DFT results

crystal	symmetry	system	theory	remark	result
PdHfS4	P-3m1	-	DFT-HSE06	-	calculated least direct gap 1.56 eV
Ca2ThZrSb2	P-4m2	-	DFT-r2SCAN	-	formation energy -0.85 eV per atom
Ag/3-layer BeTe/GaP(110) stack	-	-	r²SCAN	-	electron barrier 1.38 eV
Ga2AlP3	Cmc2_1	-	DFT-HSE06	-	calculated band gap 2.32 eV
Tm5Pd2Tl	P4/mmm	-	DFT-r2SCAN	4f moments left out	magnetic moment 0.00 μB per atom
ZrSeS	C2/m	(100) slab	r²SCAN+rVV10	-	ionization energy 6.53 eV
BaLaAl4	F-43m	-	DFT-r2SCAN	-	magnetic moment 0.00 μB per atom
Cs3ScICl5	C2/c	-	DFT-HSE06	-	calculated least direct gap 4.34 eV
TiVN2	R-3m	-	DFT-r2SCAN	-	magnetic moment 0.00 μB per atom
NV⁻ center with Sn at a back site in 3C-SiC with 1.9% ¹³C and 2.7% ²⁹Si	-	-	r²SCAN hyperfine tensors	-	nuclear memories per centre 0.574
Ba2IrPtGa2	P2_1	(110) slab	r²SCAN+rVV10	-	surface energy 0.85 J/m²
KLiO	Cmce	-	DFT-HSE06	-	calculated band gap 4.13 eV